First-principles data

Crystal & Case & Method & Remark & Total EI cross section (12 eV) [Å²] & Total EI cross section (15 eV) [Å²] & Total EI cross section (20 eV) [Å²] & Total EI cross section (30 eV) [Å²] & Total EI cross section (50 eV) [Å²] & Total EI cross section (70 eV) [Å²] \\
\hline
gaseous SnCl3(NSi2H6) & name: trichloro(disilylamido)tin & binary-encounter-Bethe (BEB) theory on G0W0 levels//ωB97X-D3(BJ) & not checked against measurements & 0.170 & 3.01 & 9.08 & 17.1 & 22.9 & 23.6 \\
gaseous BMe3(PH3) & name: trimethyl(phosphine)boron & binary-encounter-Bethe (BEB) theory on G0W0 levels//ωB97X-D3(BJ) & not checked against measurements & 0.709 & 2.62 & 6.95 & 12.8 & 17.0 & 17.6 \\
gaseous Si(nBu)F3 & name: butyltrifluorosilane & binary-encounter-Bethe (BEB) theory on G0W0 levels//ωB97X-D3(BJ) & not checked against measurements & 0.0205 & 0.889 & 3.91 & 9.44 & 14.6 & 16.2 \\
gaseous PCl2(NCO) & name: dichloro(isocyanato)phosphine & binary-encounter-Bethe (BEB) theory on G0W0 levels//ωB97X-D3(BJ) & not checked against measurements & 0.244 & 1.67 & 4.73 & 9.29 & 13.2 & 14.1 \\
gaseous SiO & name: silicon monoxide & binary-encounter-Bethe (BEB) theory on G0W0 levels//ωB97X-D3(BJ) & not checked against measurements & 0.0339 & 0.670 & 1.83 & 3.30 & 4.48 & 4.74 \\
gaseous SiMe(OEt)3 & name: triethoxy(methyl)silane & binary-encounter-Bethe (BEB) theory on G0W0 levels//ωB97X-D3(BJ) & not checked against measurements & 0.474 & 2.82 & 9.01 & 18.5 & 26.7 & 28.7 \\
gaseous MoF5(NHMe) & name: pentafluoro(methylamido)molybdenum & binary-encounter-Bethe (BEB) theory on G0W0 levels//ωB97X-D3(BJ) & not checked against measurements & 0.0521 & 0.411 & 2.85 & 7.55 & 12.4 & 14.4 \\
gaseous GaCl2(OSiH3) & name: dichloro(siloxo)gallium & binary-encounter-Bethe (BEB) theory on G0W0 levels//ωB97X-D3(BJ) & not checked against measurements & 0.0233 & 1.61 & 5.12 & 9.85 & 13.7 & 14.5 \\
gaseous SiF3(NHMe) & name: trifluoro(methylamino)silane & binary-encounter-Bethe (BEB) theory on G0W0 levels//ωB97X-D3(BJ) & not checked against measurements & 0.138 & 0.468 & 2.05 & 5.46 & 8.95 & 10.2 \\
gaseous CoHCl2 & name: dichlorohydridocobalt & binary-encounter-Bethe (BEB) theory on G0W0 levels//ωB97X-D3(BJ) & not checked against measurements & 0.0953 & 1.31 & 3.59 & 6.65 & 9.32 & 10.0 \\